Calculated properties

Calculations on Hf(NEtMe)4 adsorbed on amorphous InGaZnO4 with 6.9 OH per nm² (coverage 0.43 per nm², intact) with r2SCAN+rVV10 (remark: one small patch, and a learned potential made the glass; the surface is metastable, as it has a lower form; at best metastable, as a reacted form is lower in r2SCAN+rVV10) yield a surface distortion energy of 1.37 eV, an adsorbate strain energy (distortion/interaction analysis) of 1.40 eV, an adsorbate-surface interaction energy relative to the deformed fragments of -5.36 eV and a change in nonlocal dispersion energy on adsorption of -1.05 eV.
Calculations on a single Ir adatom at a B step (with a triangular microfacet) of Cu(111) with RPBE (remark: the same calculation in r2SCAN+rVV10 missed its lab check on barriers; the adatom is metastable, as it's lower once it enters or rearranges the surface) yield a terrace migration energy for hopping, upper terrace of 0.107 eV, an activation energy for adatom hopping along the foot of the step of 0.485 eV, an E_hop for descent over the step (from the upper edge) of 0.897 eV, a saddle-point energy for hopping down the step relative to the terrace-diffusion saddle point of 0.790 eV, an exchange barrier for interlayer transport down the step, measured from the upper-edge site of 0.058 eV and an ES barrier for descent by exchange, E_saddle(step) − E_saddle(terrace) of -0.049 eV.
Calculations on single Mo atom on a freestanding hexagonal-phase SiO2 bilayer, pristine with rev-vdW-DF2 on r2SCAN+rVV10 geometries (remark: not checked against measurements) yield a cross-layer diffusion barrier starting at the landing site of 1.15 eV.
With rev-vdW-DF2//r2SCAN+rVV10, we obtain for the reaction C3H9Si* + H2 → C3H10Si + H* at a full inhibitor layer of (dimethylamino)trimethylsilane (bound by SiMe3(NMe2) + H* → SiC3H9* + C2H7N; 2.7 per nm²) on OH-terminated amorphous Al2O3 (7.2 OH nm⁻²) (1.11 nm² cell) (remark: r2SCAN+rVV10 missed its lab check on layers' densities and losses; one patch of a glass that a learned potential made; the slab has a lower form) an activation barrier relative to the adsorbed state of 2.38 eV, a transition-state energy relative to the separated reactants of 2.26 eV, a reaction energy from the separated reactants to the adsorbed products of 1.06 eV, a reaction energy between isolated reactants and isolated products of 1.51 eV, an E(separated products) − E(separated reactants), with the surface annealed of 1.34 eV and an energy of desorption of the volatile product of 0.45 eV.
Calculations on the reaction N-H* + Si2H6 → N-SiH2(SiH3)* + H2 on a-Si2N2O with NH2, OH and NH surface densities of 1.7, 3.4 and 3.4 nm⁻² (1.18 nm² cell) with r2SCAN+rVV10 (remark: its edge-sharing tetrahedra may be unusually reactive; one patch of a glass that a learned potential made; the slab has a lower form) yield a Si–N bond length of the newly formed bond in the product of 1.73 Å.
Calculations on a shorted capacitor of tetragonal (P4mm) BaTiO3 (001) between TiC(001) electrodes (17 cation planes thick, ending in TiO2, rock-salt TiC strained to fit the film, abrupt single-domain model, at the interface that the polarization points away from) with r2SCAN+rVV10 (remark: not checked against measurements; the electrode is strained by up to 8.2%) yield a distance between the film's outermost cation plane and the first electrode plane of 2.24 Å, a buckling Δz of the first electrode plane of 0.20 Å, an area-normalized Bader charge of the adjacent half-electrode of 1.81 e/nm², a mean QTAIM charge of the outermost O atoms in the film of -1.27 e and a Δz_max of the film's O beyond its outermost cations of 0.12 Å.
Calculations on a C atom (in C4H10Al; bonded to 3 H and C; one of 2 alike) of reacted AlEt3 (split into C4H10Al (on Si) and C2H5 (on Si)) on bare Si(100), with buckled dimers (p(2×2)) (coverage 0.85 per nm²) with r2SCAN ΔSCF on r2SCAN+rVV10 geometries (remark: not checked against measurements; other products may be lower) yield a C 1s chemical shift ΔE_b against C with 3 H and one C as neighbours in a free triethylaluminium (TEAl) molecule of -0.93 eV, an initial-state part of the C 1s shift (relative to C bonded to 3 H and C in gaseous AlEt3) of 0.41 eV and a final-state (screening) part of the C 1s shift (relative to C bonded to 3 H and C in gaseous AlEt3) of -1.34 eV.
Calculations on a C atom (in C11H20O2; bonded to 2 C and O) of reacted 2,2,6,6-tetramethyl-3,5-heptanedione (enol) (turned into C12H23O2 (with CH3 from the slab, on Si)) on amorphous SiO2 with a surface Si-CH3 density of 4.1 nm⁻² (coverage 0.34 per nm²) with PBEsol ΔSCF on r2SCAN+rVV10 geometries (remark: its lab check passed, but had no case like this; one small patch, and a learned potential made the glass; other products may be lower) yield a C 1s core-electron binding energy (CEBE) from the adsorbate-free substrate's vacuum level on a scale anchored to one measured line of 290.58 eV.
Calculations on the reaction Al(CH3)3Br* → Al(CH3)2Br* + CH3* on Al-terminated Al3Ti(110) with optB88-vdW//rev-vdW-DF2 (remark: the same calculation in rev-vdW-DF2 missed its lab check; only an estimate, as no saddle converged; further bonds break past the saddle) yield an E_a from the adsorbed reactant of 0.33 eV.
Calculations on Li on Ga's site in β-Ga2O3 in C2/m (on the Ga site with 4 O neighbours at a mean 1.84 Å, net spin 3 μB at charge +1 and 2 μB at charge 0, in a metastable form at charge 0) with DFT-HSE06 (remark: the spin is unsure; such values missed their lab check) yield a photoluminescence linewidth at 0 K for recombination of a conduction-band electron with the defect in charge state +1 of 0.43 eV.
Calculations on the Kr–Ag pair (neutral atoms, isolated) (lowest electronic state found, relative to the separate atoms) with scalar-relativistic Hartree-Fock (remark: not checked against measurements) yield an interaction energy at a separation of 1.3 Å of 54.69 eV, an interaction energy at a separation of 1.4 Å of 36.87 eV, an interaction energy at a separation of 1.5 Å of 25.06 eV, an interaction energy at a separation of 1.6 Å of 17.14 eV, an interaction energy at a separation of 1.8 Å of 8.179 eV and an interaction energy at a separation of 2 Å of 4.058 eV.
Calculations on the dissociative (e,2e) ionization of gas-phase Mo(C6H6)(CO) to C6H6⁺ and neutral Mo(CO) with B2GP-PLYP-D3(BJ)//ωB97X-D3(BJ) (remark: not checked against measurements; the double hybrid and the other functionals disagree) yield a thermodynamic threshold energy at 0 K of 12.40 eV.